Formula, Space group, Case, Functional, Remark, Result
intermetallic NiCu2Al3, -, "(10-10) thin film, approximately 7 Å thick, {211} in cubic notation, with tin replacing the outermost aluminum", DFT (PBEsol), -, mean distance to the closest neighbouring atom 2.470 Å; height difference Δz between the highest and lowest atoms 6.590 Å; distance from a substituted site to the nearest host atom in the film 2.549 Å
InTe, P63/mmc, "(10-10) surface, 7.5 Å film", DFT (PBE), -, mean distance to the closest neighbouring atom 3.068 Å; geometric slab thickness excluding atomic radii 5.958 Å; smallest interatomic separation 3.054 Å
NiGe, -, "(100) film, about 8 Å thick, with Si for the outermost Ge", DFT (PBE), -, mean distance to the closest neighbouring atom 2.332 Å; height difference Δz between the highest and lowest atoms 6.915 Å; distance from a substituted site to the nearest host atom in the film 2.302 Å
Ni2GeSi, Pmc21, "(010) surface, 11.2 Å film", DFT (LDA), -, mean distance to the closest neighbouring atom 2.260 Å; geometric slab thickness excluding atomic radii 9.697 Å; smallest interatomic separation 2.197 Å
SnSiO4, P-421m, "(100) surface, 6.8 Å film", DFT (PBE), -, mean distance to the closest neighbouring atom 1.756 Å; geometric slab thickness excluding atomic radii 6.550 Å; smallest interatomic separation 1.651 Å
ScAlN2, I41/amd, "(001) surface, 4.2 Å film", DFT (PBEsol), -, mean distance to the closest neighbouring atom 2.047 Å; geometric slab thickness excluding atomic radii 2.232 Å; smallest interatomic separation 1.925 Å
Al2PAs, "R3m, no. 160", "(11-20)-oriented surface, 9.9-Å-thick slab", DFT (PBEsol), -, mean distance to the closest neighbouring atom 2.368 Å; geometric slab thickness excluding atomic radii 8.485 Å; smallest interatomic separation 2.319 Å
intermetallic Cu2NiSn, "Pmn21, no. 31", "(100)-oriented surface, 4.3-Å-thick slab", DFT (PBEsol), -, mean distance to the closest neighbouring atom 2.510 Å; geometric slab thickness excluding atomic radii 2.612 Å; smallest interatomic separation 2.453 Å
tungsten molybdenum sulfide (WMoS4), "Pmmn, no. 59", "2D form, number of layers: 2", PBE+D3(BJ), -, mean distance to the closest neighbouring atom 2.403 Å; height difference Δz between the highest and lowest atoms 9.217 Å; mean interlayer spacing ⟨d⟩ 6.075 Å
scandium mercury gallium oxide (ScHgGaO4), "R3m, no. 160", "(11-20)-oriented surface, 8.3-Å-thick slab", DFT (PBEsol), -, mean distance to the closest neighbouring atom 1.978 Å; geometric slab thickness excluding atomic radii 7.909 Å; smallest interatomic separation 1.832 Å
indium gallium aluminum arsenide (InGa2Al2As5), "Cm, no. 8", "(010)-oriented surface, 4.1-Å-thick slab", DFT (PBE), -, mean distance to the closest neighbouring atom 2.451 Å; geometric slab thickness excluding atomic radii 2.725 Å; smallest interatomic separation 2.421 Å
manganese arsenide (MnAs), "Pnma, no. 62", "(001)-oriented surface, 8.9-Å-thick slab", DFT (PBEsol), -, mean distance to the closest neighbouring atom 2.364 Å; geometric slab thickness excluding atomic radii 8.200 Å; smallest interatomic separation 2.302 Å
B2 CoFe, Pm-3m, "(110) surface, 10.0 Å film", DFT (PBE), -, mean distance to the closest neighbouring atom 2.431 Å; geometric slab thickness excluding atomic radii 8.115 Å; smallest interatomic separation 2.371 Å
In2GaSe2S, -, sheet, DFT (PBE), -, mean distance to the closest neighbouring atom 2.537 Å; height difference Δz between the highest and lowest atoms 5.350 Å; lattice parameter along the a axis 3.929 Å; b 20.41 Å; average distance between Se and its 3 nearest neighbours 2.603 Å; average distance between S and its 3 nearest neighbours 2.522 Å
intermetallic TaGa3, -, "(100) thin film, approx. thickness 10 Å, Cd instead of the outermost Ga", DFT (PBEsol), -, mean distance to the closest neighbouring atom 2.730 Å; height difference Δz between the highest and lowest atoms 8.617 Å; distance from a substituted site to the nearest host atom in the film 2.905 Å
CdAs2O6, P-31m, "(11-20) surface, 4.9 Å film", DFT (PBEsol), -, mean distance to the closest neighbouring atom 1.806 Å; geometric slab thickness excluding atomic radii 4.283 Å; smallest interatomic separation 1.691 Å
hexagonal GaN, -, "(10-10)-oriented surface, 11.0-Å-thick slab", DFT (PBEsol), -, mean distance to the closest neighbouring atom 1.890 Å; geometric slab thickness excluding atomic radii 9.146 Å; smallest interatomic separation 1.810 Å
rutile CrO2, P42/mnm, "(001) surface, 5.8 Å film", DFT (PBEsol), -, mean distance to the closest neighbouring atom 1.754 Å; geometric slab thickness excluding atomic radii 4.665 Å; smallest interatomic separation 1.722 Å
Pd3Zn, P63/mmc, "(0001) surface, 6.8 Å film", DFT (PBE), -, mean distance to the closest neighbouring atom 2.732 Å; geometric slab thickness excluding atomic radii 4.506 Å; smallest interatomic separation 2.708 Å
WPSb, "Cmc21, no. 36", "(010)-oriented surface, 6.0-Å-thick slab", DFT (PBEsol), -, mean distance to the closest neighbouring atom 2.479 Å; geometric slab thickness excluding atomic radii 5.777 Å; smallest interatomic separation 2.337 Å
GaAlN2, P3m1, "(11-20) surface, 9.5 Å film", DFT (PBE), -, mean distance to the closest neighbouring atom 1.875 Å; geometric slab thickness excluding atomic radii 8.056 Å; smallest interatomic separation 1.803 Å
TlSbSn2O6, "Amm2, no. 38", "(010)-oriented surface, 5.8-Å-thick slab", DFT (PBEsol), -, mean distance to the closest neighbouring atom 2.020 Å; smallest interatomic separation 1.953 Å
intermetallic Li2AgPd, "Fm-3m, no. 225", "(110)-oriented surface, 4.2-Å-thick slab", DFT (LDA), -, mean distance to the closest neighbouring atom 2.630 Å; geometric slab thickness excluding atomic radii 2.830 Å; smallest interatomic separation 2.623 Å
InGaPSb, "P3m1, no. 156", "(11-20)-oriented surface, 6.4-Å-thick slab", DFT (PBE), -, mean distance to the closest neighbouring atom 2.524 Å; geometric slab thickness excluding atomic radii 5.195 Å; smallest interatomic separation 2.374 Å
ruthenium cobalt silicide (RuCoSi2), "P21, no. 4", "(100)-oriented surface, 13.7-Å-thick slab", DFT (PBEsol), -, mean distance to the closest neighbouring atom 2.306 Å; geometric slab thickness excluding atomic radii 12.50 Å; smallest interatomic separation 2.279 Å
NbW2, Fmmm, "(010) surface, 11.4 Å film", DFT (PBE), -, mean distance to the closest neighbouring atom 2.739 Å; geometric slab thickness excluding atomic radii 9.176 Å; smallest interatomic separation 2.703 Å
MnP-type NiSi, Pnma, "(001) surface, 5.5 Å film", DFT (PBEsol), -, mean distance to the closest neighbouring atom 2.224 Å; geometric slab thickness excluding atomic radii 3.857 Å; smallest interatomic separation 2.198 Å
Cd2SbPS6, "Cm, no. 8", "2D form, 1-layer-thick film", PBE+D3(BJ), -, mean distance to the closest neighbouring atom 2.303 Å; height difference Δz between the highest and lowest atoms 3.539 Å; lattice parameter along the a axis 6.345 Å
intermetallic W4Mo, "C2/m, no. 12", "(110)-oriented surface, 8.5-Å-thick slab", DFT (PBE), -, mean distance to the closest neighbouring atom 2.618 Å; geometric slab thickness excluding atomic radii 7.274 Å; smallest interatomic separation 2.534 Å
zirconium titanium vanadium nitride (Zr2Ti2VN5), "Immm, no. 71", "(010)-oriented surface, 8.8-Å-thick slab", DFT (PBE), not the ground state, mean distance to the closest neighbouring atom 2.112 Å; geometric slab thickness excluding atomic radii 7.005 Å; smallest interatomic separation 2.021 Å
TiVSi4, P21/m, "(010) surface, 7.1 Å film", DFT (PBE), -, mean distance to the closest neighbouring atom 2.452 Å; geometric slab thickness excluding atomic radii 5.613 Å; smallest interatomic separation 2.374 Å
NbSiAs, "P4/nmm, no. 129", "(100)-oriented surface, 10.4-Å-thick slab", DFT (PBEsol), -, mean distance to the closest neighbouring atom 2.565 Å; geometric slab thickness excluding atomic radii 8.704 Å; smallest interatomic separation 2.434 Å